Crystal & Space group & System & Method & Remark & Result \\
\hline
Y$_{6}$PdCu$_{5}$ & Cmmm, orthorhombic & (010) face, 7.3 Å slab & BEEF-vdW & - & vacuum work function 3.38 eV \\
Sn$_{2}$GePb & C2/m, monoclinic & - & PBEsol & - & volume 33.1 A^3/atom \\
TiFeCoSn & F-43m & (110) surface, 8.5 Å film & SOGGA & - & calculated energy band gap 0.00 eV \\
Ag$_{7}$Al$_{3}$ & Pmm2, orthorhombic & (110) face, 7.1 Å slab & LDA & - & vacuum work function 4.66 eV \\
Cr$_{9}$CoIr$_{2}$ & Immm, orthorhombic & - & MACE-MPA-0 (machine-learned potential) & - & Hill-averaged shear modulus G$_{H}$ 94.96 GPa; Young's modulus (Voigt–Reuss–Hill average) 239.4 GPa; Γ-point frequency of the computational cell's topmost phonon branch 239.6 cm⁻¹; enthalpy of mixing ΔH$_{mix}$ from the Immm end members Cr$_{3}$Ir and Cr$_{3}$Co 1.273 meV atom⁻¹; VRH Poisson's ratio 0.261; longitudinal sound speed in the polycrystalline material 5.316 km/s \\
Sb$_{2}$AsS$_{2}$ & C2/m, monoclinic & atomically thin sheet, 2-layer stack & r2SCAN+D3(BJ) & - & energy of cleavage 0.56 J m-2 \\
SrNiSi2 & R3m & neutral H interstitial, 32-atom cell & PBEsol+DMFT & - & largest long-lived d-shell local moment in the paramagnetic state 0.000 μB; maximum equal-time d-shell moment 0.947 μB \\
Ba$_{2}$Mg$_{6}$Sn$_{3}$ & P31m, trigonal & Mn$_{Mg}$ center (7-fold site), 1 of 18 replaced & AM05 & - & electronic density of states near the Fermi level (within about 0.4 eV) 0.398 states/eV per atom; spin polarisation of the electronic states near the Fermi level -3.81 %; total magnetic moment per cell 4.015 μB; highest spin moment of any atom 3.978 μB \\
Ca$_{3}$W$_{2}$N$_{6}$ & I4/mmm, tetragonal & (101) face, 7.6 Å slab & r2SCAN+SOC & doubtful: it includes the strain energy of another functional's geometry & E$_{surf}$ 1.05 J m-2 \\
MgFeCr$_{3}$AlO$_{8}$ & R3m, rhombohedral & F$_{O}$ center (next to 3 Cr and 1 Fe), 1 of 16 replaced & r2SCAN & not the ground state & a 5.922 Å; lattice parameter c 14.24 Å; mean dopant-site bond length (CN = 4) 2.101 Å; change in cell volume per atom 0.875 % \\
Ti6Bi2As & P31m & neutral As-on-Bi antisite, 27-atom cell & r2SCAN & - & electronic density of states near the Fermi level (within about 0.4 eV) 0.876 states/eV per atom \\
Sc$_{2}$ZrO & Cmmm, orthorhombic & (100) face, 7.2 Å slab & r2SCAN & - & E$_{surf}$ 1.30 J m-2 \\
A15 Nb3Ge & Pm-3n & Ir substituting for Ge, 25% Ir & PBEsol & - & electronic density of states near the Fermi level (within about 0.4 eV) 0.922 states/eV per atom \\
BaPtAl$_{6}$ & P4/mmm, tetragonal & neutral Al$_{Pt}$ center, 32 atoms per supercell, pure elements as reference & r2SCAN & - & E$_{f}$ 3.13 eV \\
Rb$_{4}$HfTe$_{4}$ & I$\bar{4}$2m, tetragonal & - & HSE06 & - & calculated widest band gap in the vicinity of the Fermi level 3.136 eV; calculated highest occupied to lowest unoccupied eigenvalue gap 3.136 eV \\
NbVSb4 & Cm & Ti substituting for Nb, 1 in 6 & HSE06 & - & electronic density of states near the Fermi level (within about 0.4 eV) 0.221 states/eV per atom \\
Hf$_{3}$CoSi$_{3}$ & C2/m, monoclinic & Sb$_{Si}$ center (next to 3 Co, 5 Hf and 1 Si), 16.7% Sb doping & r2SCAN & doubtful: the average over energy may be far from the value at the Fermi level itself, and can even change the other way & electronic density of states near the Fermi level (within about 0.4 eV) 0.445 states/eV per atom \\
Ru$_{2}$Cu$_{7}$Al$_{3}$ & P3m1, trigonal & - & r2SCAN & - & electronic density of states near the Fermi level (within about 0.4 eV) 0.474 states/eV per atom \\
CsScS2 & P63/mmc & (11-20) surface, 5.7 Å film & SOGGA & doubtful: it includes the strain energy of another functional's geometry & E$_{surf}$ 0.56 J m-2 \\
NaCuBrI & P3m1 & (11-20) surface, 8.7 Å film & r2SCAN & - & ionization energy 4.68 eV \\
HgZn2Te3 & Pm & neutral Te interstitial, 24-atom cell & PBEsol & - & calculated widest band gap in the vicinity of the Fermi level 0.419 eV; calculated highest occupied to lowest unoccupied eigenvalue gap 0.419 eV \\
SrNbNO$_{2}$ & I4cm, tetragonal & - & HSE06 & - & enthalpy of formation -2.42 eV atom⁻¹ \\
CsAgAu$_{2}$Se$_{2}$ & C2/m, monoclinic & neutral Se$_{Ag}$ center, calculated in a cell of 36 atoms & r2SCAN+D3(BJ) & doubtful: the moment doesn't fit the electron count, so bands are partly filled on this k-mesh & total magnetic moment per cell 0.818 μB; highest spin moment of any atom 0.257 μB \\
TaMnTe$_{2}$ & - & neutral Te$_{Mn}$ center in a sheet, calculated in a cell of 32 atoms & HSEsol & - & highest spin moment of any atom 3.249 μB \\